Calculated properties

harmonic transition-state theory on RPBE//rev-vdW-DF2 predicts that WI2(a) → WI(a) + I(a) on the Si-terminated (112) face of the tetragonal polymorph of WSi2 has a log10 of the forward rate constant in s⁻¹ (200 °C) of 9.9, a log10 of the forward rate constant in s⁻¹ (300 °C) of 10.4, a log10 of the forward rate constant in s⁻¹ (400 °C) of 10.7 and a log10 of the backward rate constant in s⁻¹ (300 °C, per site at unit coverages) of 8.0.
LAK on r2SCAN geometries predicts that Ti-doped InGaZnO4 (R3m, 6.25% of Zn sites, 7.7×10²⁰ cm⁻³) (host crystal with unmixed Ga and Zn layers at its undoped r2SCAN lattice constants, regularly spaced neutral dopants, without spin-orbit effects) (remark: the same calculation in HSE06 missed its lab check) has a computed change in the band gap on doping (between the host-like band edges) of 0.059 eV.
RPBE//rev-vdW-DF2 gives the dissociation of Sc(CH3C(CH2)CH3)I2* into ScI2* and CH3C(CH2)CH3* on Al/Sc-terminated Al3Sc(111) (remark: this method puts whole depositions too far uphill) a reaction energy (each species adsorbed separately) of 0.30 eV.
rev-vdW-DF2 gives Ir(C2H5)(CO)3(ads) → Ir(C2H4)(CO)3(ads) + H(ads) on the Ir(111) surface (remark: this method puts whole depositions too far uphill; a ligand is bound by another atom than usual) a reaction energy (each species adsorbed separately) of -0.36 eV.
rev-vdW-DF2 gives Rh(cyclo[CH2CHCHCHCHCH])(EtCp) adsorbed on Rh(111) a shortest bond from adsorbate Rh to surface Rh of 2.46 Å, a shortest bond from adsorbate C to surface Rh of 2.14 Å, a longest C-C bond length within the adsorbate of 1.52 Å, a longest Rh-C bond length within the adsorbate of 2.41 Å, a Rh-H bond length within the adsorbate of 1.95 Å and a C-H bond length within the adsorbate of 1.15 Å.
r2SCAN-D4//ωB97X-D3(BJ) predicts that the gas-phase dissociative ionization e⁻ + RhCp(C2H4)(CO) → RhCp(C2H4)⁺ + CO + 2 e⁻ (remark: not checked against measurements) has a thermochemical threshold energy at 0 K of 9.01 eV.
scalar-relativistic ωB97M-V gives an isolated pair of neutral Ag and Ta atoms (lowest electronic state found, relative to the separate atoms) (remark: not checked against measurements) an interaction energy (0.4 Å apart) of 7708.7 eV, an interaction energy (0.45 Å apart) of 5326.7 eV, an interaction energy (0.5 Å apart) of 3756.4 eV, an interaction energy (0.6 Å apart) of 2018.4 eV, an interaction energy (0.7 Å apart) of 1152.5 eV and an interaction energy (0.8 Å apart) of 671.7 eV.
DFT-PBEsol predicts that a surface step running in the [011] direction on the (100) facet with aluminum termination of nickel monoaluminide (NiAl) (Pm-3m, cubic) (unreconstructed, one layer high, from the vicinal (6 -1 1) surface with terraces 12.2 Å wide, third lowest-energy edge termination in PBEsol at midway chemical potentials, whose least coordinated atom is Al with 4 neighbours, with 1 more Al atom per period than the crystal and its terraces would have) (remark: the same calculation in r2SCAN+rVV10 missed its lab check) has a step formation energy per period (chemical potentials midway between the pure elements' limits) of 1281 meV, a step formation energy per length (chemical potentials midway between the pure elements' limits) of 316.3 meV/Å, a step formation energy per period (Ni-rich, at pure Ni's chemical potential) of 1960 meV and a step formation energy per period (Al-rich, at pure Al's chemical potential) of 601 meV.
DFT (r2SCAN) predicts that Pb on Re's site at the I2 stacking fault on (0001) in Re (P63/mmc) has a Bader charge of Pb (on the site nearest the fault plane) of 0.12 e, a distance from Pb to its nearest atom (on the site nearest the fault plane) of 2.872 Å, a Bader charge of Pb (far from the fault) of 0.04 e, a distance from Pb to its nearest atom (far from the fault) of 2.828 Å and a relaxation volume (far from the fault) of 6.5 Å³.
DFT (r2SCAN) gives an O atom (bonded to 2 Ga and 1 Zn; 3.87 Å from the defect) at an O vacancy holding one H (charge -1; as H on metal; the missing O was bonded to 1 Ga and 2 Zn; nearest metals Zn at 1.6 Å, Ga at 1.7 Å, Zn at 2.1 Å, Zn at 2.8 Å and Zn at 3.7 Å) in amorphous InGaZnO4 of low density (5.24 g/cm³) (remark: such values missed their lab check; a learned potential made the glass; it may ionize in a larger cell; metals trap two of the electrons, and in HSE06 such forms are almost never as stable as charge +1) a quadrupole coupling C_Q of ¹⁷O of -4.78 MHz and a field-gradient asymmetry η of 0.74.
HSE06 on r2SCAN geometries gives an O atom (bonded to 2 In and 1 Ga; 3.59 Å from the defect) at interstitial H (charge -1; as H on metal; nearest metals In at 1.8 Å, In at 2.0 Å, Ga at 2.8 Å, In at 3.0 Å and In at 3.6 Å) in amorphous In-Ga oxide (In:Ga = 1:2) (remark: such values missed their lab check; a learned potential made the glass; usually not the lowest form at this charge; includes a lasting rearrangement of the glass) a quadrupole coupling C_Q of ¹⁷O of 5.18 MHz.
PBEsol + transition-state theory with r2SCAN vibrations gives the Cu vacancy on Al/Cu-terminated C2/m CuAl(100) (ideal cut, lowest-energy termination, cell with β = 125°) (remark: the same calculation in r2SCAN missed its lab check on pure metals' adatoms; a lower path may exist; this ideal face wouldn't be stable in equilibrium) a log10 of the defect's own diffusion coefficient in cm²/s at 300 °C (across [0-10]) of -16.1.
B2GP-PLYP-D3(BJ)//ωB97X-D3(BJ) predicts that the gas-phase dissociative electron attachment e⁻ + GeMe3Cl → GeMe2Cl + CH3⁻ (remark: not checked against measurements) has a thermochemical threshold energy at 0 K of 3.42 eV.
RPBE + defect scattering theory gives V_Al in Al3Ni (Pnma, orthorhombic) (4c sublattice of Al) (remark: not checked against measurements) a residual resistivity in the dilute limit (averaged over directions) of 24.8 μΩ cm per at.%.
vdW-DF2 gives atomic O adsorbed on Co(0001), with a full layer of H in fcc hollows (coverage 1.19 per nm²) (remark: at best metastable, as a reacted form is lower in r2SCAN+rVV10; a bond of the surface opens) a shortest bond from adsorbate O to surface Co of 1.85 Å.
r2SCAN + Boltzmann transport with a constant mean free path gives calcium (Ca) (Im-3m, cubic) (relaxed using the r2SCAN functional) (remark: this method missed its lab check; the lattice has imaginary phonons at 295 K in one or more functionals; the bands' parts of the mean Hall coefficient nearly cancel, so unequal scattering could change even its sign) an ordinary weak-field Hall coefficient at 295 K (negative if electron-like) of -1.30 ×10⁻¹⁰ m³/C.